Formula & Symmetry & Case & Method & Remark & Result & observed \\
\hline
La5As4S & I4/mmm & (110) surface, 6.1 Å film & GGA-PBEsol & - & density of electronic states g(E) within roughly 0.2 eV on either side of the Fermi level 0.325 states/eV per atom & - \\
Zr3Rh2PdAl3 & P-62m & (10-10) surface, 12.3 Å film & r²SCAN & - & specific surface energy 2.17 J m-2 & - \\
A15 niobium-germanium & - & - & DFT-LDA & - & density of electronic states g(E) within roughly 0.4 eV on either side of the Fermi level 1.117 states/eV per atom & - \\
Ca$_{2}$WO$_{3}$F$_{4}$ & Cc & - & DFT-LDA & doubtful & m$_{e}$* 2.30 mₑ & - \\
SnPb$_{2}$Mg$_{2}$Se$_{2}$Te$_{3}$ & Imm2 & - & r²SCAN & doubtful: the cell and its end members may not have kept one structure & energy of mixing ΔE$_{mix}$ (reference states: Pb$_{3}$Mg$_{2}$Se$_{2}$Te$_{3}$ and Sn$_{3}$Mg$_{2}$Se$_{2}$Te$_{3}$, both in space group Immm) 1.442 meV/atom & - \\
Sc$_{5}$IrZn$_{4}$(101) & P4/mmm & 12.8 Å film & r2SCAN+rVV10 & - & work function Φ 3.56 eV & - \\
magnesium orthogermanate(001) & Fddd & 8.1 Å film & HSE & - & calculated direct band gap 4.568 eV & Mg2GeO4 (spinel, Fd-3m): optical gap 5.1 eV (film, spectroscopic ellipsometry) \\
mullite-type Bi$_{2}$Fe$_{4}$O$_{9}$ & - & magnesium incorporated on the bismuth sublattice ($\mathrm{Mg_{Bi}}$), 1 in 4 & GGA-PBEsol & not the ground state; doubtful & substitution energy E$_{sub}$ -2.18 eV & - \\
RhCoZnSn(110) & F$\bar{4}$3m & 6.4 Å film & r²SCAN & - & density of electronic states g(E) within roughly 0.2 eV on either side of the Fermi level 0.510 states/eV per atom; largest single-site spin moment (m$_{max}$) 1.675 μB & - \\
CsMgTlTe2 & C2/m & (010) surface, 9.4 Å film & GGA-PBEsol & - & calculated direct band gap 1.887 eV & - \\
CaMgAuAl & C2/m & (100) surface, 10.3 Å film & HSE12s & doubtful & density of electronic states g(E) within roughly 0.2 eV on either side of the Fermi level 0.309 states/eV per atom & - \\
Sr$_{2}$Pt$_{2}$In(010) & C2/c & 5.9 Å film & GAM & doubtful: it includes the strain energy of another functional's geometry & specific surface energy 0.75 J m-2 & - \\
CdTiN2 & Pna21 & - & AM05 & - & calculated VBM–CBM gap 1.97 eV & - \\
K2NiF4-type Ba$_{2}$ZrO$_{4}$ & - & lutetium incorporated on the barium sublattice ($\mathrm{Lu_{Ba}}$), 1 in 10 & r²SCAN & - & substitution energy E$_{sub}$ 1.29 eV & - \\
AgCu9 & P4/m & (110) surface, 12.2 Å film & r²SCAN & - & specific surface energy 1.82 J m-2 & - \\
Ti$_{5}$CrRh$_{4}$(110) & P4/mmm & 8.4 Å film & r²SCAN & doubtful & specific surface energy 1.95 J m-2 & - \\
Co2PtNi3Al6 & - & (100) film, about 12 Å thick ({102} on the underlying tetragonal axes), with Cu for the outermost Co & HSE & doubtful & work function Φ 4.70 eV & - \\
MnPdP(100) & P4/nmm & 9.1 Å film & HSE12s & - & density of electronic states g(E) within roughly 0.2 eV on either side of the Fermi level 0.334 states/eV per atom; near-E$_{F}$ spin polarization 38.23 %; largest single-site spin moment (m$_{max}$) 4.268 μB & - \\
ScPdIn$_{2}$ & C2/m & - & vdW-DF2 & - & density of electronic states g(E) within roughly 0.2 eV on either side of the Fermi level 0.643 states/eV per atom & - \\
LaNiO3 & R-3c & Br substituting for O, 1 in 24 & HSE & - & near-E$_{F}$ spin polarization 100 %; net μ$_{spin}$ per cell 9 μB & - \\
RuGa$_{2}$ & Fddd & zinc incorporated on the gallium sublattice ($\mathrm{Zn_{Ga}}$), 1 in 32 & r²SCAN & - & calculated energy of the lowest unoccupied state relative to the highest occupied state 0.000 eV & - \\
AlBN2 & P3m1 & Ge substituting for B, 1 in 9 & PBEsol+D3(BJ) & - & net μ$_{spin}$ per cell 0.993 μB; largest single-site spin moment (m$_{max}$) 0.255 μB & - \\
Ga2Al5BAs8 & Fmm2 & neutral Ga vacancy, 32-atom cell & HSE & - & calculated maximum gap around the Fermi energy 1.342 eV; calculated energy of the lowest unoccupied state relative to the highest occupied state 0.000 eV & - \\
NbSnS4 & C2/m & - & r2SCAN+D3(BJ) & - & density of electronic states g(E) within roughly 0.2 eV on either side of the Fermi level 0.423 states/eV per atom & - \\
WCr$_{2}$PtN & P4/mmm & neutral platinum vacancy defect ($\mathrm{Vac_{Pt}}$), 40-atom cell & HSE & - & net μ$_{spin}$ per cell 0.010 μB; largest single-site spin moment (m$_{max}$) 2.685 μB & - \\
Ta$_{5}$W$_{4}$Zn(101) & P4/mmm & 9.5 Å film & HISS & - & work function Φ 3.93 eV & - \\
zinc metasilicate & Ibam & cobalt incorporated on the silicon sublattice ($\mathrm{Co_{Si}}$), 1 in 8 & HSE & - & calculated energy of the lowest unoccupied state relative to the highest occupied state 2.528 eV; net μ$_{spin}$ per cell 5 μB; largest single-site spin moment (m$_{max}$) 3.266 μB & - \\
TiWNi$_{2}$Si$_{2}$(010) & P2$_{1}$/m & 5.4 Å film & PET-OMat-S (machine-learned potential) & - & specific surface energy 2.51 J m-2 & - \\
ordered Ti$_{5}$Zn$_{4}$Al$_{0.5}$Ga$_{0.5}$ & I4/mmm & - & GGA-PBEsol & - & bulk modulus B$_{0}$ 123 GPa & - \\
Mg$_{3}$Cd$_{2}$HgS$_{6}$ & Cm & copper incorporated on the cadmium sublattice ($\mathrm{Cu_{Cd}}$) (site 2 of 2), 1 in 6 & r2SCAN+D4 & doubtful: it includes the strain energy of another functional's geometry & substitution energy E$_{sub}$ 1.87 eV & - \\
BaSrZnAl(11$\bar{2}$0) & R3m & 4.5 Å film & r²SCAN & - & work function Φ 2.59 eV & - \\
SrZn2InGa & Imm2 & (100) surface, 8.7 Å film & r²SCAN & - & mean nearest-neighbour (NN) spacing 2.743 Å; slab thickness between the outermost nuclei 6.991 Å; shortest nearest-neighbor distance 2.517 Å & - \\